Computed values

Q: What does r2SCAN, against HSE06's band edges give for hydrogen in an interstitial position (H_i) in scheelite-type BaWO4 (space group I4_1/a)?
A: The E_C − E_D is 2.19 eV, the energy of the defect's acceptor level (E_VBM = 0) is 4.13 eV, the deepest defect level measured from the nearest band edge is 2.19 eV and the formation energy of H_i⁺ at the VBM relative to H2 gas is -1.95 eV.

Q: What does r2SCAN+rVV10, against HSE06's band edges give for hydrogen in an interstitial position (H_i) in B4As3S4 (space group P312)?
A: The E_C − E_D is 1.08 eV, the energy of the defect's acceptor level (E_VBM = 0) is 1.25 eV, the deepest defect level measured from the nearest band edge is 1.00 eV and the E_f(H_i⁺, E_F = E_VBM) is 0.88 eV.

Task: estimate the r2SCAN, against HSE06's band edges result for cobalt in an interstitial position (Co_i) in double perovskite Sr2AlNbO6.
Answer: E_C − E_D 0.84 eV and deepest defect level measured from the nearest band edge 2.01 eV

Q: What does r2SCAN, against HSE06's band edges give for Ti on Al's site in Ca3AlP3 (space group P63/m)?
A: The E_C − E_D is 1.39 eV and the deepest defect level measured from the nearest band edge is 0.60 eV.

Task: estimate the r2SCAN, against HSE06's band edges result for chlorine in an interstitial position (Cl_i) in kyanite (Al2SiO5).
Answer: E_C − E_D 3.91 eV, energy of the defect's acceptor level (E_VBM = 0) 3.79 eV and deepest defect level measured from the nearest band edge 3.79 eV

Task: estimate the r2SCAN+rVV10, against HSE06's band edges result for hydrogen in an interstitial position (H_i) in rhombohedral Sb2Se3 (space group R-3m).
Answer: E_C − E_D 0.12 eV, energy of the defect's acceptor level (E_VBM = 0) 0.20 eV, deepest defect level measured from the nearest band edge 0.12 eV and E_f(H_i⁺, E_F = E_VBM) 1.18 eV

Task: estimate the r2SCAN+rVV10, against HSE06's band edges result for interstitial H in InGaTe2 (space group P63mc) (remark: relaxed again to a c axis 6% shorter than its try's).
Answer: E_C − E_D 0.77 eV and E_f(H_i⁺, E_F = E_VBM) 1.71 eV

Q: What does r2SCAN, against HSE06's band edges give for fluorine in an interstitial position (F_i) in Lu2Si2O7 (space group P4_32_12)?
A: The E_C − E_D is 5.36 eV, the deepest defect level measured from the nearest band edge is 1.87 eV and the energy of the defect's acceptor level (E_VBM = 0) is 1.87 eV.

Task: estimate the r2SCAN, against HSE06's band edges result for copper in an interstitial position (Cu_i) in Sc4Hf3O12 (space group P-1).
Answer: E_C − E_D 1.23 eV, deepest defect level measured from the nearest band edge 2.56 eV and energy of the defect's acceptor level (E_VBM = 0) 4.76 eV

Task: estimate the r2SCAN, against HSE06's band edges result for hydrogen in an interstitial position (H_i) in stannite Cu2ZnSiS4 (space group I-42m).
Answer: E_C − E_D 1.36 eV, energy of the defect's acceptor level (E_VBM = 0) 1.18 eV, deepest defect level measured from the nearest band edge 1.18 eV and E_f(H_i⁺, E_F = E_VBM) 1.00 eV

Task: estimate the r2SCAN+rVV10, against HSE06's band edges result for hydrogen in an interstitial position (H_i) in Au3NbTe4 (space group P-43m).
Answer: E_C − E_D 1.21 eV, energy of the defect's acceptor level (E_VBM = 0) 0.36 eV, deepest defect level measured from the nearest band edge 0.36 eV and E_f(H_i⁺, E_F = E_VBM) 1.45 eV

Task: estimate the r2SCAN+rVV10, against HSE06's band edges result for hydrogen in an interstitial position (H_i) in BeAl2SbAsTe (space group P3m1).
Answer: E_C − E_D 1.16 eV and E_f(H_i⁺, E_F = E_VBM) 1.64 eV